| compound | space group | case | functional | remark | formation energy relative to that of interstitial N next to a vacancy of Al [eV] |
|---|---|---|---|---|---|
| cubic AlIr | No. 221 | N at a vacancy of Ir near Ir on Al's site | r²SCAN | not checked against measurements; may not be converged with the cell's size | -0.93 |